Computed values

rev-vdW-DF2 gives Hf5Te4 (I4/m) an electronic density of states near the Fermi level (within about 0.4 eV) of 0.585 states/eV per atom. DFT-PBEsol gives the (110) surface of TiSe (Pnma) (6.0 Å film) an electronic density of states near the Fermi level (within about 0.2 eV) of 0.854 states/eV per atom.